the H-transfer step from adsorbed CH2C(O)CCO to the Ir(211) surface, CH2C(O)CCO* → CHC(O)CCO* + H* was studied in harmonic transition-state theory on RPBE//rev-vdW-DF2, where its log10 of the rate constant of the forward reaction in s⁻¹ at 200 °C equals 10.0, its log10 of the rate constant of the forward reaction in s⁻¹ at 300 °C equals 10.7, its log10 of the rate constant of the forward reaction in s⁻¹ at 400 °C equals 11.2 and its log10 of the reverse reaction rate per site in s⁻¹ at unit coverages and 300 °C equals 7.0.
Within HSE06-D3(BJ)//r2SCAN+rVV10, the reaction Al(acnac)* + Hacnac(g) → Al(acnac)2* + H* (on O) (acnac = 4-iminopent-2-en-2-olate) at a top Al atom (originally bonded to 3 O) on a-Al2O3 surface, no adsorbates (1.11 nm² surface cell) (remark: not checked against measurements; a state may be metastable; crowded by its periodic images; one patch of a glass that a learned potential made) is found to have an energy of reaction for ligand uptake of -2.01 eV.
Within LAK on r2SCAN geometries, an O atom (bonded to 1 In, 1 Ga and 2 Zn; to 2 In, 1 Ga and 1 Zn without the defect; 2.78 Å from the defect) at an O vacancy (charge +2; the missing O was bonded to 2 In and 2 Zn; nearest metals In at 2.0 Å, Zn at 2.5 Å, In at 2.6 Å, Zn at 3.1 Å and Zn at 3.3 Å) in a-InGaZnO4 at a low density of 5.53 g/cm³ (remark: such values missed their lab check; a learned potential made the glass; includes a lasting rearrangement of the glass) is found to have a ¹⁷O C_Q of 3.18 MHz.
Within a mean-field microkinetic model on RPBE//rev-vdW-DF2 (worse than guessing on published processes), the CpNi(allyl)/SiH2I2 thermal ALD process for NiSi2 on Si-terminated NiSi2(111) (doses: 10 Pa for 2 s then 100 Pa for 10 s, with 5 s purges) (remark: this model missed its lab check; growth from the precursor alone may be false; the model has no sink for the precursor's carbon, so any that stays limits growth; some by-products' volatility is assumed; no growth of NiSi2, with solid SiC favoured; that may be false, as this functional puts deposition too far uphill) is found to have a net number of Ni atoms deposited per unit area per cycle at 100 °C of 0.00 atoms/nm² and a net number of Si atoms deposited per unit area per cycle at 100 °C of 0.00 atoms/nm².
Within r2SCAN with HSE06 band edges, H(i) in α-aluminium fluoride is found to have a most positive stable charge state of 1 e and a lowest stable defect charge state of -1 e.
surface-bound C2H5 on the (0001) facet of cobalt (surface cell area 0.85 nm²) was studied in rev-vdW-DF2 (remark: not checked against measurements; a forced packing, past saturation), where its integral formation energy per adsorbate at 10.6 nm⁻², CH4(g)/H2(g) references equals 2.22 eV.
substitutional N on the O site in amorphous In-Ga-O (In:Ga = 1:1) (oxygen position formerly bound to one gallium (1.83 Å) and two indium atoms (2.11, 2.16 Å)) was studied in DD-PBE0 (remark: a learned potential made the glass; not checked against measurements, and a related check on crystals missed; one site in one model), where its E_CBM - E(−/+) equals 1.18 eV and its E(−/+) - E_VBM equals 2.32 eV.
MeSH adsorbed on bare RuAl(110) (coverage 1.00 per nm², reacted: split into CH3S (on Ru) and H (on Ru), 1 S-H bond opened) was studied in r2SCAN+rVV10 (remark: this method missed its lab check; other products may be lower), where its reactive adsorption energy from the gas (negative if exothermic) equals -3.05 eV.
Within transition-state theory on optB88-vdW//r2SCAN+rVV10, the reaction C2H5O* + H2O → EtOH + OH* at a full inhibitor layer of ethanol (bound by EtOH + OH* → C2H5O* + H2O; 5.9 per nm²) on a-HfO2 with a surface OH coverage of 6.7 per nm² (1.19 nm² supercell, gas pressure 10 Pa) (remark: r2SCAN+rVV10 missed its lab check on layers' densities and losses; one patch of a glass that a learned potential made; the reference surface relaxed to a lower form) is found to have an activation energy of the reaction from the adsorbed state, from the local Arrhenius slope at 250 °C of 0.64 eV, a log10 of the forward rate constant from the adsorbed state (s⁻¹) at 250 °C of 6.8, a common logarithm of the rate coefficient for the reverse process (per second) at 250 °C of 12.1, an Arrhenius-form activation energy for release of the gaseous product from the surface at 250 °C of 0.62 eV, a 250 °C desorption rate constant of the gaseous product, as log10(k/s⁻¹) of 11.5 and a base-10 logarithm of the reactive sticking coefficient, 250 °C of -1.2.
Br on Ge's site in diamond-cubic Ge (space group Fd-3m) was studied in r2SCAN, where its unpaired electron count at charge +2 equals 1, its unpaired electron count at charge +1 equals 0.0, its unpaired electron count at charge 0 equals 1, its unpaired electron count at charge -1 equals 0.0, its on-site magnetic moment of Br in the +2 charge state, integrated over the PAW sphere equals 0.07 Bohr magnetons and its on-site magnetic moment of Br in the 0 charge state, integrated over the PAW sphere equals 0.06 Bohr magnetons.
aluminum in place of an iridium atom in amorphous Ir45Ta55 (averaged over sites) was studied in r2SCAN (remark: not checked against measurements; a learned potential made the glass; only 2 sites gave a value), where its E_sub (vs. bulk Al and bulk Ir) equals 0.09 eV.
The reaction [C2H3O2]* + MoCl5 → Cl* + [C2H3O2]MoCl4 at a full inhibitor layer of acetic acid (bound by AcOH + NH2* → C2H3O2* + NH3; 4.3 per nm²) on a-Si3N4 with 4.3 NH2/nm² and 4.3 NH/nm² (1.16 nm² supercell, gas pressure 10 Pa) was studied in transition-state theory on optB88-vdW//r2SCAN+rVV10 (remark: not checked against measurements; an unconfirmed saddle; its edge-sharing tetrahedra may be unusually reactive; one patch of a glass that a learned potential made; the slab has a lower form; with estimated vibrations), where its log10 of the forward rate constant from the adsorbed state (s⁻¹) at 400 °C equals -1.1.
the gas-phase reaction GeCl3(NiPr2) → GeHCl3 + iPrN=CMe2 was studied in PBE0-D3(BJ), where its transition-state imaginary wavenumber (magnitude) equals 783 cm⁻¹, its interatomic distance between carbon and hydrogen in the transition state, for the bond that breaks equals 1.779 angstrom, its interatomic distance between germanium and nitrogen in the transition state, for the bond that breaks equals 1.923 angstrom and its forming Ge-H bond length in the transition state equals 1.687 angstrom.
Within r2SCAN+rVV10, a shorted capacitor of tetragonal (P4mm) BaTiO3 (001) between Co-ended CoAl(001) electrodes (16 cation planes thick, ending in TiO2 below and BaO above, CsCl-type CoAl strained to fit the film, abrupt single-domain model, polarized toward the top interface, at the interface that the polarization points toward) (remark: not checked against measurements) is found to have a distance between the film's outermost cation plane and the first electrode plane of 2.26 angstrom, an electrode rumpling (first atomic layer) of 0.24 angstrom, a net charge of the nearer electrode half by Bader partitioning, normalised to interface area of -0.31 e/nm², an average Bader charge per O atom in the film's outermost O layer of -1.25 e and a max. height of film O above the film's terminating cation layer of 0.08 angstrom.
Within ωB97X-D3(BJ), gaseous IrH(NH2)Cl(CO)3 is found to have a permanent electric dipole moment (μ) of 4.16 D.
An O atom (bonded to 1 In and 3 Zn; 3.71 Å from the defect) at an O vacancy holding one H (charge -1; as H on metal; the missing O was bonded to 1 In, 1 Ga and 2 Zn; nearest metals Zn at 2.0 Å, Ga at 2.0 Å, In at 2.1 Å, Zn at 2.3 Å and Zn at 3.4 Å) in amorphous mixed oxide of indium, gallium and zinc in the atomic proportions 1:1:2 was studied in r2SCAN (remark: such values missed their lab check; a learned potential made the glass; it may ionize in a larger cell; metals trap two of the electrons, and in HSE06 such forms are almost never as stable as charge +1; the sign means little, as η is near 1), where its ¹⁷O C_Q equals -2.18 MHz and its ηQ equals 0.91.
B2 RuGa (space group Pm-3m) (single-crystalline, specularity parameter p = 0, average over crystal orientations) was studied in r2SCAN + a Boltzmann size-effect model (remark: not checked against measurements; its bulk resistivity comes from a calculation that missed its lab check), where its film resistivity ρ at t = 5 nm, T = 295 K equals 16.1 uOhm cm, its film resistivity ρ at t = 10 nm, T = 295 K equals 13.1 uOhm cm, its film resistivity ρ at t = 20 nm, T = 295 K equals 11.6 uOhm cm and its film resistivity ρ at t = 50 nm, T = 295 K equals 10.8 uOhm cm.
polar orthorhombic (Pca21) HfO2 with Al on 12.5% of the cation sites and compensating vacancies on 3.12% of the O sites, with the dopants clustered on neighbouring sites (stress-free, Hf28Al4O62 cell, single domain, axis 1 the long one and 3 along the polarization as counted from fluorite) was studied in r2SCAN+rVV10 (remark: not checked against measurements), where its piezoelectric stress coefficient e33 equals -1.50 C/m2, its piezoelectric stress coefficient e31 equals -1.48 C/m2, its piezoelectric stress coefficient e32 equals -1.10 C/m2, its piezoelectric stress coefficient e15 equals -0.24 C/m2 and its piezoelectric stress coefficient e24 equals 0.46 C/m2.
The reaction H(g) + SiH3* → SiH2* + H2(g) (abstraction by a radical) at a surface Si atom at a step's edge on otherwise H-covered 4H-SiC(000-1) with bilayer steps (a neighbouring Si bears H, 2.62 nm² cell) was studied in r2SCAN+rVV10 (remark: not checked against measurements), where its ΔE_rxn from the separated reactants to the separated products equals -0.87 eV, its pre-desorption reaction energy, from separated reactants to adsorbed products equals -0.91 eV and its desorption energy of the gaseous product equals 0.04 eV.
Within r2SCAN+rVV10, a freestanding (111)-oriented monoclinic ZrO2 (P21/c) thin film with a thickness of 2 cation layers (4 O per face in a 49 Å² surface unit cell, each replaced with 2 F) (remark: not checked against measurements) is found to have a cation sublattice layer spacing L1–L2 (L1 at the surface, both faces averaged) of 2.850 angstrom.
Within PBE0-D3(BJ) on r2SCAN+rVV10 geometries, one HCl molecule in organosilica glass (SiCOH) with Si:CH3 = 3:1 (model composition Si30C10O55H30) (in the limiting constriction of one cell, whose centre lies 1.31 Å from the nearest atom of the undistorted network, shortest contact 2.37 Å for H···H) (remark: not checked against measurements; the glass is a bond-switching model; what the saddle joins is unconfirmed; a lower path may be missing; the top is approximate, as no saddle converged) is found to have an Ea for permeation (highest transition state on the easiest route through the glass vs. the free gas) of 0.57 eV and a diffusion energy barrier ΔE_diff (top of the easiest pathway through the glass, with the lowest-energy site as zero) of 1.03 eV.
Within PBEsol, Ba-doped, O-deficient tetragonal Hf0.5Zr0.5O2 (P42/nmc) with Ba on 3.12% of cation sites and compensating vacancies on 1.56% of O sites (coherent with the (111) plane of the polar phase at -3% biaxial strain, in its own most stable orientation, one SQS supercell (Zr16Hf15BaO63)) (remark: the same calculation in r2SCAN+rVV10 missed its lab check; the tetragonal cell is distorted, and is tetragonal only on average) is found to have a tr(ε^S)/3 (static, relative) of 29.9, a static permittivity normal to the film at fixed strain, with its fourfold axis at about 55° to the film's normal of 35.5, a smallest principal static relative permittivity, strain-clamped of 18.2, an intermediate principal component of the static permittivity tensor (clamped) of 29.6 and a maximum principal value of the clamped static dielectric tensor (constant strain) of 42.0.
One N2 molecule in SiCO glass without hydrogen (carbon content 9 at.%, represented by Si42C10O64) (single-cell bottleneck in a ring containing 9 silicon and 9 oxygen atoms, center-to-nearest-atom distance 2.44 Å in the pristine glass, closest approach 2.56 Å between N and O) was studied in rev-vdW-DF2 on r2SCAN+rVV10 geometries (remark: not checked against measurements; the glass is a bond-switching model; for the intact gas, which may also react with the glass), where its Ea for permeation (highest transition state on the easiest route through the glass vs. the free gas) equals 0.46 eV and its diffusion energy barrier ΔE_diff (top of the easiest pathway through the glass, with the lowest-energy site as zero) equals 0.75 eV.
Within r2SCAN+rVV10, wurtzite Al0.67Sc0.33N with Lu on 8.33% of the cation sites (stress-free, one quasi-random Al28Sc16Lu4N48 cell) is found to have a mean net Bader charge of Al of 2.49 e, a mean net Bader charge of Sc of 1.88 e, a mean net Bader charge of Lu of 1.92 e and a mean net Bader charge of N of -2.24 e.